Compound  Symmetry  System  Theory  F adsorption energy from a machine-learned potential (geometry optimized with that potential, not DFT) [eV]
CoZr2PTe2  R-3m  (0001) surface, slab: large  learned potential, on a structure that it relaxed and DFT didn't  -0.70